TaAl12 (No. 176)
functional: DFT-PBEsol
computed bandgap: 0.00 eV

PbMg2O4 (No. 91)
functional: hybrid DFT (HSE06)
computed bandgap: 3.05 eV

Ga2Al2GeSb2Te (No. 18)
functional: G0W0 with spin-orbit coupling
computed bandgap: 1.03 eV

CsAuGa2S4 (No. 10)
functional: hybrid DFT (HSE06)
computed bandgap: 3.95 eV